First-principles data

HSE06 gives W3Zn3O8 in R-3m, rhombohedral a computed energy band gap of 0.00 eV. MACE-MPA-0 (machine-learned potential) gives Y2NiZn3 in Pmm2, orthorhombic (remark: without LO-TO splitting) a highest-frequency Γ mode without LO–TO splitting of 181 1/cm. SevenNet-0 (machine-learned potential) predicts that TaIr3O8 in R-3, rhombohedral has a bulk modulus K of 265 GPa. r2SCAN predicts that In2AlPAs2 in Pm has a cell volume per atom of 25.6 Å3/atom. LDA predicts that L10 MnGa (+3% uniaxial strain along [110]) (remark: not the ground state) has an electronic density of states near the Fermi level (within about 0.4 eV) of 1.487 states/eV per atom and a highest spin moment of any atom of 1.858 Bohr magnetons. r2SCAN predicts that RbAlSbH in P63mc, hexagonal has an E_f of -0.46 eV/atom. r2SCAN predicts that Cu3ZnAl2 in Imma, orthorhombic (-1.2% biaxial strain in the (001) plane) has a cell volume per atom of 12.5 Å3/atom. r2SCAN predicts that Hf8NiAg3 in P4/mmm, tetragonal has a crystal density of 12.74 g/cc, a mean nearest-neighbour distance of 2.938 Å, a unit cell dimension a of 3.188 Å, a c-axis length of 23.21 Å and a mean bond length between the Ag site and its 12 nearest neighbours of 3.061 Å.